First-principles data

A Be atom occupying an Al lattice site (next to 2 Al, 3 As and 3 P) in Al₄As₅In₂P (P3m1, No. 156) (1 in 12) was studied in PET-OMat-S (machine-learned potential), where its substitution energy E_sub equals 1.04 eV.
Within DFT (PBE), a Pb atom occupying a Ti lattice site in a sheet of Br₃Cl₃Ti₂ (1 in 8) is found to have a substitution energy E_sub of 1.45 eV.
A Se atom occupying an I lattice site (site 2 of 2) in beta-BiI (1 in 12) was studied in r2SCAN+D3(BJ)-ATM (remark: doubtful: it includes the strain energy of another functional's geometry), where its substitution energy E_sub equals 0.95 eV.
In substituting for Cd in zinc-blende CdTe (F-43m) (1 in 16) was studied in DFT-LDA (remark: doubtful: it includes the strain energy of another functional's geometry), where its substitution energy E_sub equals 0.94 eV.
Within PET-OMat-S (machine-learned potential), Ta substituting for Sn in SnSiO4 (C2221) (1 in 4) is found to have a substitution energy E_sub of -3.70 eV.
Within DFT (PBE), Zn substituting for Ga (next to 3 As and 1 P) in In2Ga4PAs5 (Pmm2) (1 in 8) (remark: doubtful: it includes the strain energy of another functional's geometry) is found to have a substitution energy E_sub of 0.66 eV.
Nb substituting for W (next to 3 S and 3 Te) in W2S2SeTe (P3m1) (1 in 8) was studied in PET-OMat-S+D3(BJ) (machine-learned potential), where its substitution energy E_sub equals -1.04 eV.
Ta substituting for Nb in Ba3SrNb2O9 (P-3m1) (1 in 4) was studied in DFT (PBEsol) (remark: doubtful: it includes the strain energy of another functional's geometry), where its substitution energy E_sub equals -0.44 eV.
An Al atom occupying a Sn lattice site in Ge₄Si₃Sn (P4̄3m, No. 215) (1 in 4) was studied in SevenNet-l3i5 (machine-learned potential), where its substitution energy E_sub equals -0.13 eV.
A Sb atom occupying a Sn lattice site in Ge₇Sn (P3m1, No. 156) (1 in 4) was studied in DFT (PBEsol), where its substitution energy E_sub equals 0.41 eV.
A Pt atom occupying a Cu lattice site in khatyrkite (Al₂Cu) (1 in 8) was studied in DFT (PBE) (remark: doubtful: it includes the strain energy of another functional's geometry), where its substitution energy E_sub equals -1.69 eV.
Ba substituting for La in LaPt5 (P6/mmm) (1 in 6) was studied in r2SCAN meta-GGA (remark: doubtful: it includes the strain energy of another functional's geometry), where its substitution energy E_sub equals 1.67 eV.
An I atom occupying a S lattice site (next to 3 Ta) in S₄TaW (P6̄m2, No. 187) (1 in 16) was studied in DFT (PBEsol) (remark: doubtful: it includes the strain energy of another functional's geometry), where its substitution energy E_sub equals 0.73 eV.
A Ge atom occupying an As lattice site in AsNbO₅ (P4/nmm, No. 129) (1 in 4) was studied in r2SCAN meta-GGA, where its substitution energy E_sub equals 0.84 eV.
An I atom occupying a Te lattice site in HfSiTe (P4/nmm, No. 129) (1 in 8) was studied in PBE+rVV10L (remark: doubtful: it includes the strain energy of another functional's geometry), where its substitution energy E_sub equals -0.06 eV.
Within MACE-MPA-0 (machine-learned potential), Si substituting for B in calcite-type AlBO3 (R-3c) (1 in 8) is found to have a substitution energy E_sub of 0.66 eV.
A F atom occupying an O lattice site (site 3 of 6) in O₉Pb₃Ti₂Zr (Cm, No. 8) (1 in 18) was studied in SevenNet-l3i5 (machine-learned potential), where its substitution energy E_sub equals -0.73 eV.
Na substituting for Sn in Pb2SnSe2Te (C2/m) (1 in 5) was studied in DFT (PBE) (remark: doubtful), where its substitution energy E_sub equals -0.94 eV.
C substituting for N in Ga4PN3 (P-43m) (1 in 12) was studied in r2SCAN+SOC (remark: doubtful: it includes the strain energy of another functional's geometry), where its substitution energy E_sub equals 2.73 eV.
A Zn atom occupying an Al lattice site in AlOs₂Ta (Fm3̄m, No. 225) (1 in 8) was studied in DFT (PBEsol), where its substitution energy E_sub equals 1.50 eV.
Within DFT (PBEsol), an Al atom occupying a Si lattice site in beta-N₄Si₃ (1 in 12) (remark: doubtful: it includes the strain energy of another functional's geometry) is found to have a substitution energy E_sub of 1.53 eV.
A Hg atom occupying an Al lattice site (4-fold site) in Al₂MgO₄ (R3m, No. 160) (1 in 8) was studied in PET-OMat-S (machine-learned potential), where its substitution energy E_sub equals 7.62 eV.
Within r2SCAN meta-GGA, an As atom occupying a S lattice site in Pb₄SSe₂Te (Pmmm, No. 47) (1 in 4) (remark: doubtful) is found to have a substitution energy E_sub of 1.63 eV.
Within DFT (PBEsol), an Y atom occupying a Ba lattice site in cubic BaO₃Sn (1 in 7) is found to have a substitution energy E_sub of -0.13 eV.
Within r2SCAN+rVV10, a Ga atom occupying a Ti lattice site (site 3 of 3) in Ba₂O₉SrTi₃ (P4mm, No. 99) (1 in 6) is found to have a substitution energy E_sub of 6.14 eV.
A Zr atom occupying a Sc lattice site in CuSScTe (Pmm2, No. 25) (1 in 8) was studied in PET-OMat-S (machine-learned potential), where its substitution energy E_sub equals 0.88 eV.
Within SevenNet-l3i5 (machine-learned potential), a N atom occupying an O lattice site (site 4 of 5) in LaO₉P₃ (C222₁, No. 20) (1 in 18) is found to have a substitution energy E_sub of 5.28 eV.
B substituting for Si (site 4 of 6) in GeSi11 (P1) (1 in 33) was studied in DFT (PBE), where its substitution energy E_sub equals 0.75 eV.
An O atom occupying a C lattice site in Hf₂CH (R3̄m, No. 166) (1 in 7) was studied in SevenNet-l3i5 (machine-learned potential), where its substitution energy E_sub equals -2.11 eV.
Zn substituting for Si (site 2 of 4) in TiPt3Si4 (Pm) (1 in 16) was studied in r2SCAN+SOC (remark: doubtful: it includes the strain energy of another functional's geometry), where its substitution energy E_sub equals 0.24 eV.
Within MACE-MPA-0 (machine-learned potential), Zr substituting for Fe in a sheet of FeCl3 (1 in 8) is found to have a substitution energy E_sub of -5.47 eV.
An Al atom occupying a Cd lattice site in CdMgO₆Sn₂ (R3, No. 146) (1 in 4) was studied in PET-OMat-S+D3(BJ) (machine-learned potential), where its substitution energy E_sub equals -2.88 eV.